| compound | symmetry | case | theory | remark | conduction-band effective mass [m_e] | observed |
|---|---|---|---|---|---|---|
| C7H5ClO2 | P21 | - | DFT (LDA) | - | 3.99 | - |
| trigonal Sb4TeSe3Cl4 | P3m1 | - | r²SCAN+D3(BJ) | - | 0.27 | - |
| tetragonal Mg2AgAlTe4 | I-42m | -0.5% biaxial strain in the (100) plane | DFT-PBEsol | - | 0.14 | - |
| rhombohedral La2MoWN6 | R3 | - | DFT-PBEsol | - | 0.72 | - |
| orthorhombic Rb2Pt3S4 | Fmmm | -2% biaxial strain in the (001) plane | DFT-PBEsol | doubtful | 0.83 | - |
| rhombohedral PbZn3S4 | R3m | on the lattice of PbZn3Se4 | DFT-PBEsol | - | 0.82 | - |
| orthorhombic Li2CuTaSe2S2 | Fmm2 | - | DFT (r2SCAN) | - | 0.59 | - |
| orthorhombic ZnMgSe2 | Pmc21 | - | DFT-PBEsol | - | 0.14 | - |
| Cd5OTe4 | I-4m2 | -2.4% uniaxial strain along [001] | DFT (r2SCAN) | - | 0.08 | - |
| tetragonal TaF5 | P4/n | on the lattice of VF5 | r²SCAN+D3(BJ) | - | 2.79 | - |
| hexagonal ScInS2 | P63/mmc | +0.5% biaxial strain in the (10-10) plane | DFT-PBEsol | doubtful: the gap is so narrow that the bands may be inverted | 0.39 | - |
| monoclinic Pb5ZnSe6 | C2/m | +1% uniaxial strain along [001] | DFT-PBEsol | - | 0.15 | - |
| rhombohedral KHI2 | R-3m | - | HISS | - | 0.41 | - |
| monoclinic C18H16O4S2 | P21/c | - | optB86b-vdW | - | 8.68 | - |
| LiNbO3-type MgTiO3 | R3c | +2% biaxial strain in the (0001) plane | r²SCAN+rVV10 | doubtful | 1.96 | - |
| orthorhombic CsRbLi2SSe | Amm2 | - | DFT-PBEsol | - | 0.35 | - |
| Y2TaNbO8 | P2 | - | DFT (r2SCAN) | doubtful | 3.79 | - |
| tetragonal InAlB2P4 | I-42m | - | hybrid DFT (HSE06) | - | 0.45 | - |
| tetragonal Li2MgCdF6 | P4/mmm | - | rev-vdW-DF2 | - | 0.58 | - |
| tetragonal Cs2TlCl5 | I4mm | -1.5% uniaxial strain along [110] | DFT-PBEsol | - | 0.59 | - |
| monoclinic C6H7N3O3 | P21/c | +1.6% biaxial strain in the (001) plane, other dimensions held | rVV10 | doubtful | 4.59 | - |
| tetragonal Cs2K3AuO2Te | P-4m2 | - | DFT-PBEsol | doubtful | 0.56 | - |
| monoclinic Zn4SiGeO8 | C2/m | - | DFT (r2SCAN) | - | 0.29 | - |
| BeGa2Te4 | I-4 | +1% biaxial strain in the (001) plane | hybrid DFT (HSE06) | - | 0.47 | - |
| trigonal Pb2CdCl6 | P-31m | - | rev-vdW-DF2 | - | 0.67 | - |
| rhombohedral PbZrO3 | R-3c | - | TASK | - | 0.45 | - |
| triclinic C4H4N2O3 | P-1 | at 1.5 GPa | r²SCAN+D3(BJ) | - | 2.01 | - |
| R-Nb2O5 | - | -0.75% biaxial strain in the (100) plane | DFT (LDA) | - | 0.60 | Nb2O5 (α): electron mass = 4 m_e (oxygen-deficient, n-type, Seebeck effect) |
| monoclinic NaLiV2Se3S | C2/m | +3% biaxial strain in the (001) plane, other dimensions held | r²SCAN+D3(BJ) | - | 0.89 | - |
| rhombohedral Y2ScTiO6 | R-3 | - | DFT (r2SCAN) | - | 1.94 | - |
| hexagonal ZnS | P63mc | at 7.5 GPa | DFT-PBEsol | - | 0.18 | ZnS (hexagonal (C6v)) at ambient pressure: electron mass = 0.28 m_e (single crystal) |
| Li2TeI6 | R-3 | - | optB88-vdW | - | 1.06 | - |